Formula  Case  Theory  Remark  Enthalpy at 298 K relative to the separated reactants [kJ/mol]
intermediate of the gas-phase reaction CoCp(CO)2 + Si(OCH3)(OSiH3)3 → Co(CH3O)(CO)2 + Si(OSiH3)3(cyclo[CHCHCHCHCH])  singlet, with both the old and the new bonds; second reactant: a molecular model of a methoxy group; surface modeled: silica  r²SCAN-D4//ωB97X-D3(BJ)  not checked against measurements  175.0
reactant complex of the gas-phase abstraction Pt(CH3)2(cod) + F → Pt(CH2)(CH3)(cod) + HF  doublet; cod: 1,5-cyclooctadiene  ωB97M-V//ωB97X-D3(BJ)  not checked against measurements  -190.9